compound & symmetry & case & functional & remark & result & experimental value \\
\hline
IrAu2Zn5 & No. 12 & neutral zinc vacancy (next to 4 Ir and 8 Zn), 32-atom cell, from the pure elements & r²SCAN & doubtful & E_f -0.1 eV & - \\
Sc3Ru2Ni & No. 123 & iron replacing nickel, 1 in 4 & PBEsol+DMFT & - & largest persistent d-electron local moment in the paramagnet 2.007 μB; max. d-shell μ_inst 2.346 μB & - \\
Pd4Au2Cu5 & C2/m & (100) surface, 19.2 Å film & r²SCAN+SOC & doubtful & density of electronic states g(E) within roughly 0.2 eV on either side of the Fermi level 0.312 states/eV per atom & - \\
TaMn4Rh & No. 216 & chromium replacing manganese, 1 in 16 & LDA & doubtful: it includes the strain energy of another functional's geometry & substitution energy 0.2 eV & - \\
BaGaBO3F2 & No. 176 & yttrium replacing barium, 1 in 6 & HSE06 & - & calculated width of the largest electronic gap close to EF 6.472 eV; calculated energy gap between occupied and unoccupied states 0.000 eV & - \\
Rb3LaCl6 & No. 148 & hafnium replacing lanthanum, 1 in 4 & r²SCAN & - & length of lattice vector a 8.201 Å; lattice constant c 18.98 Å; avg. dopant–NN distance (6 neighbors) 2.545 Å; volume change per atom -3.601 % & - \\
Ir2Pt & No. 164 & (0001)-oriented surface, 6.7 Å film & r²SCAN+SOC & - & surface energy γ 2.7 J/m^2 & - \\
NbW3 & No. 225 & (110)-oriented surface, 6.7 Å film & r²SCAN & - & surface energy γ 3.4 J/m^2 & - \\
Rb4Mg2IClBr6 & C2/m & - & r²SCAN & - & cell volume per atom 35 Å³ per atom & - \\
Sc4Ru2PdGa & No. 166 & (11-20)-oriented surface, 6.8 Å film & WC & - & WF 3.5 eV & - \\
Ru3Co2Ni & No. 156 & - & r²SCAN & - & density of electronic states g(E) within roughly 0.2 eV on either side of the Fermi level 0.747 states/eV per atom; spin polarization around the Fermi energy -29.91 %; polycrystalline shear modulus in the Voigt-Reuss-Hill approximation 136.0 GPa; VRH-averaged elastic modulus E 347.6 GPa; c11 484.2 GPa; c12 170.1 GPa & - \\
Mn2AuC & No. 194 & neutral nitrogen interstitial, 32-atom cell & HSE06 & - & density of electronic states g(E) within roughly 0.4 eV on either side of the Fermi level 0.329 states/eV per atom; spin polarization around the Fermi energy -14.09 %; M_tot per cell 48.6 μB; maximum site-projected spin moment 3.249 μB & - \\
B20 CoSi & - & tungsten replacing cobalt, 1 in 16 & PBEsol & - & substitution energy 2.6 eV & - \\
CoPd2 & No. 12 & (100)-oriented surface, 4.8 Å film & r²SCAN & - & average distance from each atom to its closest neighbor 2.485 Å; slab thickness d between the centres of the outermost atoms 4.139 Å; shortest interatomic contact 2.408 Å & - \\
SrLaAsSe & No. 160 & bismuth replacing selenium, 1 in 7 & r²SCAN & doubtful & calculated width of the largest electronic gap close to EF 0.609 eV & - \\
Pd6AgAlGa & No. 42 & - & r²SCAN & - & average distance from Ga to its 12 nearest neighbors 2.743 Å & - \\
L12 Cu3Zn & - & - & MACE-MPA-0 (machine-learned potential) & - & heat of formation -0.1 eV/atom & Cu3Zn (phase not stated): formation enthalpy -0.0781 eV/atom (298 K) \\
ZrRu2Si2 & I4/mmm & (100) surface, 4.1 Å film & PBEsol & - & WF 4.8 eV & - \\
CdHg3ZnS5 & Cm & neutral H interstitial, 30-atom cell, from the pure elements & MS-PBEl & doubtful: it includes the strain energy of another functional's geometry & E_f 1.1 eV & - \\
InAsO4 & No. 141 & - & HSE06 & - & cell volume per atom 12 Å³ per atom & - \\
ordered GaTe0.375Se0.625 & - & two-dimensional crystal & mBEEF & doubtful & valence band maximum below the vacuum level 6.0 eV & - \\
Ti3GaC & No. 12 & magnesium replacing titanium (next to 1 C), 1 in 18 & HSE06 & - & density of electronic states g(E) within roughly 0.4 eV on either side of the Fermi level 0.455 states/eV per atom & - \\
SrPtIn & No. 189 & (10-10)-oriented surface, 6.6 Å film & HSE06 & - & WF 2.6 eV & - \\
ScAsS & No. 129 & (100)-oriented surface, 10.9 Å film & PBEsol & - & CBM depth below vacuum 4.5 eV & - \\